Q: What does PBE give for orthorhombic GeSe2(100) surface (Fdd2) (9.8 Å thick layer)?
A: The surface energy is 0.25 J/m^2.

Task: estimate the PET-MAD-S 1.6 (machine-learned potential) result for a magnesium atom occupying an aluminum lattice site (Mg_Al) in cubic ordered Al0.25Ga0.75N (P-43m) (sublattice concentration 1/4).
Answer: substitutional energy 2.74 eV

Task: estimate the PBEsol result for monoclinic ordered Ge0.25Sn0.5Si0.25O2 (P2/m).
Answer: average electron effective mass 0.23 m_0

Q: What does r2SCAN give for Sb substituting for Ge in SiGe2N4 (I-42d) (1 in 8)?
A: The computed widest gap in the density of states around E_F is 1.473 eV and the computed E_gap (HOMO-LUMO) is 0.000 eV.